Simulation summary

Formula  Space group  Case  Method  Remark  Result
NbW3Mo2  P4/mmm  V substituting for W (next to 8 W), 1 in 12  PBEsol  -  density of states within about 0.4 eV of the Fermi energy 0.482 states/eV per atom
ZrHf4SSe9  Cm, #8  -  PET-MAD-S 1.6+D3(BJ) (machine-learned potential)  -  ΔH_f -1.59 eV atom⁻¹
Bi2SnY4  I-42d, #122  Al_Sn, 1 out of 4  PET-OMAD-S (machine-learned potential)  -  substitution energy 1.20 eV
SnTi4PN2  P-6m2, #187  Nb_Ti (site 2 of 2), 1 out of 16  PBEsol  -  substitution energy 1.02 eV
B5P2AsSb2  Imm2, #44  (010) facet, t_film = 6.8 Å  r2SCAN+SOC  doubtful: it includes the strain energy of another functional's geometry  surface formation energy 1.40 J/m^2
Sn3Ni12Sb  P4/mmm, #123  -  r²SCAN  -  density of states within about 0.4 eV of the Fermi energy 0.604 states/eV per atom
InCuSc  P63/mmc, #194  -  LDA  -  density of states within about 0.2 eV of the Fermi energy 0.786 states/eV per atom
Sr5Si4  C2/m, #12  (010) facet, t_film = 9.6 Å  r2SCAN+D3(BJ)-ATM  -  surface formation energy 0.99 J/m^2
C15 V2Ta  -  Sc_V, 1 out of 16  BEEF-vdW  doubtful: it includes the strain energy of another functional's geometry  substitution energy 2.05 eV
BiYO4  C2/c, #15  (010) facet, t_film = 16.6 Å  LDA  -  IP 7.36 eV
ZnNi2Sc2  Immm, #71  -  PBEsol  -  bulk elastic modulus 118 GPa
U2CrN3  Immm  (010) surface, 7.4 Å film  LDA  doubtful  workfunction 2.94 eV